formula & system & method & remark & spin-spin contribution to the zero-field splitting D [MHz] & absolute value of the rhombic ZFS parameter E (spin-spin part) [MHz] \\
\hline
monoclinic HfO$_2$ & C–Sc defect pair (C$_{\mathrm{O}}$–Sc$_{\mathrm{Hf}}$), charge +1, spin 1, on the O site with 3 Hf at a mean 2.08 Å, about C1 symmetry & DD-PBE0 on HSE06 geometries & such values missed their lab check; the ground state is unsure; not corrected for spin contamination & 16189 & 167 \\